First-principles data

Task: estimate the BEEF-vdW result for MoS2Se2W in No. 187.
Answer: shear modulus (Hill average) 24.27 GPa, Young's modulus (Hill average) 59.46 GPa, elastic constant C11 184.0 GPa, elastic constant C12 40.95 GPa and elastic constant C13 4.14 GPa